DFT results

## interstitial C at the coincidence interface of Si-terminated CoSi2(111) with β-Si3N4(0001), one solute atom per 0.49 nm², matched at 4:1 surface cells, rotated by 0°, Si3N4 strained by -1.2% and -1.2%
r2SCAN results
remark: not checked against measurements; an idealized interface, with no sites tried inside the Si3N4; it's nearly two separate defects in one place; depends on the coverage, as the cell is narrow; the fracture surfaces are metastable; holds only for this coverage, as the guest rebuilds the face; includes a transfer of charge that parted faces wouldn't have
free-surface segregation energy from its most stable form, which pushes one Co off its site into an interstice, in bulk CoSi2 (negative if bound) (solute on the Si3N4 fracture surface): -1.90 eV

## GeSe in the amorphous state, one H2O molecule, at one cell's lowest site, centred 3.1 Å from the nearest atom of the undisturbed glass, closest contact O to Ge 3.01 Å
r2SCAN+rVV10 results
remark: not checked against measurements; a learned potential made the glass
binding energy of the dissolved species in the host (free gas as zero, negative if bound): -0.67 eV
zero-point energy correction to the solution energy: 0.05 eV

## InP, antisite phosphorus on the indium sublattice, charge +1, spin 1/2, about C3v symmetry, nucleus: P with 4 P at 2.28 to 2.61 Å, part of the defect, 2.61 Å from the atom with the most spin
PBEsol on HSE06 geometries results
remark: its structure isn't quite that of the measured centre
Voronoi spin population of the atom: 0.145 electrons

## amorphous In-Ga-Zn oxide (In:Ga:Zn = 3:2:1), Ga atom (bonded to 4 O; 3.06 Å from the defect) at an O vacancy with one H 2.3 Å away (charge -1; as H on metal; the missing O was bonded to 2 In and 2 Ga; the metals nearest to the vacant site are In at 1.8 Å, Ga at 2.2 Å, In at 2.4 Å, Ga at 2.4 Å and In at 2.8 Å)
r2SCAN results
remark: such values missed their lab check; a learned potential made the glass; metals trap two of the electrons, and in HSE06 such forms are almost never as stable as charge +1
⁷¹Ga quadrupolar coupling constant C_Q: 23.6 MHz
quadrupolar asymmetry: 0.64

## In$_2$O$_3$ in the amorphous state, In atom (bonded to 6 O at 2.10 to 2.37 Å), defect-free, quenched sample 5
r2SCAN with semicore states results
remark: such values missed their lab check, which had only other elements; a learned potential made the glass; the sign means little, as η is near 1
¹¹⁵In quadrupolar coupling constant C_Q: -206 MHz

## hydroxylated anatase TiO$_2$(001) slab with 4.7 terminally bound OH per nm² of surface, O atom (in C2H8NOTi; bonded to H and Ti) of the adsorbed product of the step (O)2Ti(NMe2)2* + H2O → (O)2Ti(NMe2)(OH)* + HNMe2 (earlier: Ti(NMe2)4 binds at O-H and loses NMe2 as HNMe2, then the grafted group loses NMe2 as HNMe2 to another O-H), coverage 0.78 per nm²
r2SCAN on r2SCAN+rVV10 geometries results
remark: the real surface's full reconstruction is left out; one NMe2 had taken a further hydrogen beforehand, which the equation doesn't show; the product may have lower forms
Bader effective charge of oxygen in the ground state: -1.28 e
final-state partial charge on O from Bader analysis, including the charge of the core hole: -0.78 e
number of electrons gained by the adsorbate on core-hole formation from Bader analysis, which overestimates the charge transfer: 0.31

## bare (0001) surface of α-Al$_2$O$_3$, recoil ejection of O from the surface, kick 50° from the outward normal at a random open azimuth to the O atom, which has 3 O-Al bonds to the surface and lies 0.14 Å below the highest atom, 1.37 nm² cell at 0 K
r2SCAN+rVV10 on r2SCAN geometries results
remark: not checked against measurements
unrelaxed removal energy of neutral O (all atoms fixed): 9.49 eV

## 2H-MoTe$_2$ (P63/mmc) with a substitutional Se_Te density of 5.4×10²⁰ cm⁻³ (2.08% of the Te sublattice), bulk layered crystal, periodic array of neutral dopants, at the undoped r2SCAN+rVV10 lattice, no spin-orbit coupling
HSE06 on r2SCAN+rVV10 geometries results
remark: this method missed its lab check
calculated doping-induced band gap change between the host-like band edges: 0.004 eV

## Al/Ru-terminated RuAl(110) with adsorbed AlHF$_2$
detailed balance with unit sticking on rev-vdW-DF2 results
remark: this method missed its lab check on binding energies
log10 of the thermal desorption rate constant k$_{des}$ in s⁻¹ at 200 °C: -11.2
log10 of the thermal desorption rate constant k$_{des}$ in s⁻¹ at 300 °C: -6.4
log10 of the thermal desorption rate constant k$_{des}$ in s⁻¹ at 400 °C: -3.0

## IrAl (Pm$\bar{3}$m), Br trapped at a vacancy of Ir
r2SCAN+rVV10 on rescaled r2SCAN geometries results
remark: not checked against measurements; the real crystal is probably full of vacancies, unlike this ideal one; the small cell strains the interstitial, raising its energy
log10 of the vacancy concentration per host atom required to trap 50% of the Br at 100 °C: -75.3
log10 of the vacancy concentration per host atom required to trap 50% of the Br at 400 °C: -42.1
log10 of the vacancy concentration per host atom required to trap 50% of the Br at 800 °C: -26.7

## formation of 2 NH$_2$* from N$_2$H$_4$* on Mo(321) at a precoverage of 12.6 NH nm⁻², 1.11 nm² cell
optB88-vdW//rev-vdW-DF2 results
remark: the same calculation in rev-vdW-DF2 missed its lab check on clean surfaces' barriers; the barrier may be too high, as the path starts above the reactants' lowest state
activation barrier relative to the adsorbed reactant: 0.52 eV
E$_a$,rev (from separately adsorbed products): 4.46 eV
transition-state energy relative to that on the clean surface, both referenced to the gas phase: 1.10 eV

## amorphous phase of In-Ga-Zn-O with 1:3:2 cation stoichiometry, O atom (bonded to 2 Ga and 1 Zn; 3.67 Å from the defect) at interstitial H (charge -1; as a hydroxyl; nearest metals Zn at 2.6 Å, Zn at 2.7 Å, Ga at 2.7 Å, In at 2.8 Å and Ga at 2.9 Å)
HSE06 on r2SCAN geometries results
remark: such values missed their lab check; a learned potential made the glass; metals trap two of the electrons, and in HSE06 such forms are almost never as stable as charge +1
C_Q(¹⁷O): 6.50 MHz

## hydroxyl-covered m-HfO$_2$($\bar{1}$11) with terminal OH at 2.3/nm², bridging OH at 2.3/nm² and H$_2$O at 2.3/nm², Hf atom (in C6H19HfN3; bonded to 3 N, and to 3 O of the surface) of reacted Hf(NMe2)4 (split into C6H19HfN3 (with H from the slab, on Hf and O) and C2H7N (with H from the slab, with no bond to the surface)), coverage 0.76 per nm²
r2SCAN+rVV10 results
remark: other products may be lower
d$_{min}$(Hf–N): 2.06 Å
largest bonded Hf–N distance: 2.45 Å
shortest Hf–O_surf bond distance: 2.01 Å
maximum Hf–O bond distance to the substrate: 2.18 Å
z − z(top heavy atom of the adsorbate-free surface): 0.2 Å

## amorphous In-Zn oxide (In:Zn = 1:3), Zn atom (neighbours O at 1.94 and 1.99 Å; H at 1.59 and 1.74 Å; nearest metal Zn at 2.83 Å; 1.59 Å from the defect) at an O vacancy holding two H (charge 0; as two H on metals; the missing O was bonded to 4 Zn; nearest metals Zn at 1.7 Å, Zn at 2.0 Å, Zn at 2.5 Å, Zn at 3.1 Å and Zn at 3.4 Å)
HSE06 on r2SCAN geometries results
remark: such values missed their lab check; a learned potential made the glass; includes a lasting rearrangement of the glass
⁶⁷Zn quadrupolar coupling constant C_Q: 15.1 MHz
quadrupolar asymmetry: 0.72

## hydroxylated wurtzite ZnO(0001) with 5.6 bridging OH/nm², reaction OH* + MeOH → OMe* + H2O (surface group's replacement), 1.08 nm² cell
ωB97M-V//r2SCAN+rVV10 results
remark: not checked against measurements; the polar slab has an unscreened field
reactant adsorption energy (negative if bound): -0.94 eV
reaction energy ΔE, separated reactants → separated products, at the most favorable site found: -0.08 eV

## Ru (P6$_3$/mmc), ordered alloy with V on 1 of 16 Ru sites, neutral Ru15V cell of symmetry P-6m2, in tension along [0001], other stresses relaxed
PBEsol results
tensile stress (true) at 1% extension: 5.76 GPa
tensile stress (true) at 2.5% extension: 13.8 GPa
tensile stress (true) at 5% extension: 25.6 GPa
tensile stress (true) at 7.5% extension: 35.5 GPa
tensile stress (true) at 10% extension: 43.3 GPa
tensile stress (true) at 10.6% extension: 44.1 GPa